Within r²SCAN, hexagonal Nb3Hf (space group No. 187) is found to have a density of states within about 0.2 eV of the Fermi level of 1.286 states/eV per atom and a mean Fermi velocity of 3.842 10⁵ m/s.

Within GGA-PBE, tetragonal PtGe4 (space group No. 125) (remark: doubtful) is found to have a density of states within about 0.2 eV of the Fermi level of 0.395 states/eV per atom.

cubic AgMg2Li (space group No. 225) (-0.75% axial strain in the [111] direction) was studied in GGA-PBEsol, where its density of states within about 0.2 eV of the Fermi level equals 0.331 states/eV per atom, its mean Fermi velocity equals 10.54 10⁵ m/s, its energy relative to the unstrained cell equals 0.386 meV/atom and its uniaxial stress, positive in tension equals -0.970 GPa.

Within GGA-PBEsol, B2 PdCu (remark: doubtful) is found to have a density of states within about 0.2 eV of the Fermi level of 0.707 states/eV per atom.

monoclinic Ga6WHf (space group No. 12) was studied in DFT-LDA, where its density of states within about 0.2 eV of the Fermi level equals 0.379 states/eV per atom.

Within rSCAN, CdSnSeTe (space group Pmm2) is found to have a density of states within about 0.2 eV of the Fermi level of 0.114 states/eV per atom.

tetragonal Al2NiNb (space group No. 119) was studied in r²SCAN, where its density of states within about 0.2 eV of the Fermi level equals 0.820 states/eV per atom and its mean Fermi velocity equals 3.067 10⁵ m/s.

Within GGA-PBE, trigonal CoRu (space group No. 156) is found to have a density of states within about 0.2 eV of the Fermi level of 1.021 states/eV per atom, a spin polarisation near the Fermi level of -11.89 % and a largest spin moment on one atom of 1.429 μB.

Within revTPSS, face-centered cubic Cu (+1.6% axial strain in the [111] direction) is found to have a density of states within about 0.2 eV of the Fermi level of 0.295 states/eV per atom, a mean Fermi velocity of 11.01 10⁵ m/s, an energy relative to the unstrained cell of 1.663 meV/atom and a uniaxial stress, positive in tension of 3.519 GPa.

Within optB88-vdW, Ga2Se2Te (space group R3m) is found to have a density of states within about 0.2 eV of the Fermi level of 0.322 states/eV per atom.

Within DFT-LDA, TaWAl6 (space group P4/mmm) is found to have a density of states within about 0.2 eV of the Fermi level of 0.462 states/eV per atom.

Within DFT-LDA, AuBiSe2 (space group P3m1) is found to have a density of states within about 0.2 eV of the Fermi level of 0.261 states/eV per atom and a mean Fermi velocity of 4.488 10⁵ m/s.